ReSTe (#160), at 2 GPa by vdW-DF-cx → calculated VBM–CBM gap 0.00 eV
ordered WGe₀.₂₅Si₁.₇₅ (#38), at 4 GPa by r²SCAN → average DOS within approximately ±0.4 eV of the Fermi level 0.101 states/eV per atom
intermetallic PtTl₂ (#140) by GGA-PBE → K_0 64 GPa
La₂RuAlO₆ (lanthanum ruthenium aluminum oxide) (#225) by MACE-MPA-0 (machine-learned potential) → G_VRH 60.39 GPa, Hill-averaged Young's modulus 164.0 GPa, c11 321.2 GPa, c12 127.4 GPa, c44 43.57 GPa
tetragonal InAgS₂ by GGA-PBEsol → lowest zone-center optical phonon frequency (negative if imaginary) 33.56 cm^-1
intermetallic AgIr₃Ni₂ (#156), on the lattice of RuIr3Ni2 by RPBE → total magnetic moment per atom 0.26 Bohr magnetons per atom
intermetallic NbMn₂Al (#225), on the lattice of VMn2Al by GGA-PBEsol → ⟨d_NN⟩ 2.486 Å, average distance from the Nb site to its 8 nearest neighbors 2.486 Å
ordered LiTa₀.₅Nb₀.₅O₃ (#146), +3% uniaxial strain along [0001] by GGA-PBE → calculated VBM–CBM gap 3.50 eV
GeSn₂N₄ (#6) by GGA-PBEsol → mean atomic volume 14.8 A^3/atom
EuH2 (Pnma) by GGA-PBEsol → largest local spin magnetic moment μ_spin 6.580 μ_B
cubic perovskite MnCsF₃ by GGA-PBE (remark: not the ground state) → formation energy -2.55 eV atom⁻¹
Tl2CsScF6 (I4/m), at 8 GPa by r2SCAN0 → calculated VBM–CBM gap 5.83 eV